Computed values

Calculations on an O atom (bonded to C; O-C 1.14 Å; one of 2 alike) of intact adsorbed Co2(CO)8 on uncovered (111) face of copper (adsorption density 1.14 nm⁻²) with PBEsol ΔSCF on r2SCAN+rVV10 geometries (remark: its lab check passed, but had no case like this; at best metastable, as a reacted form is lower; a charge-transfer final state, so the main line may lie higher) yield an O 1s BE (vs. EF, one-point calibration to experiment) of 533.36 eV.
With LAK on r2SCAN geometries, we obtain for an O atom (bonded to 2 In and 2 Ga; to 1 In and 2 Ga without the defect; 2.76 Å from the defect) at an O vacancy with one H 2.8 Å away (charge -1; as H on metal; the missing O was bonded to 3 In; the metals nearest to the vacant site are In at 1.6 Å, In at 1.8 Å, In at 2.3 Å, In at 3.2 Å and Ga at 3.6 Å) in non-crystalline In–Ga–Zn oxide with [In]:[Ga]:[Zn] = 3:1:1 (remark: such values missed their lab check; a learned potential made the glass; it may ionize in a larger cell; metals trap two of the electrons, and in HSE06 such forms are almost never as stable as charge +1) a ¹⁷O quadrupole coupling constant (C_Q) of 2.72 MHz.
Calculations on the Ti_Hf–La_Zr center in ordered Hf₀.₅Zr₀.₅O₂ (No. 7) (polar orthorhombic phase, Hf and Zr in alternate (001) planes, charge 0, spin 1/2, about C1 symmetry, nucleus: La with 8 O at 2.31 to 2.82 Å, part of the defect, 4.44 Å from the atom with the most spin) with PBEsol on HSE06 geometries (remark: a lower, rearranged state exists) yield an atomic spin population (Voronoi partitioning) of 0.021 electrons.
Calculations on HCOOH/Ir(111) precovered with hfac at a density of 1.9 nm⁻² (1.61 nm² cell, hfac: hexafluoroacetylacetonate) with rev-vdW-DF2 (remark: this method missed its lab check on clean surfaces) yield an Ead (negative = bound) of -0.75 eV.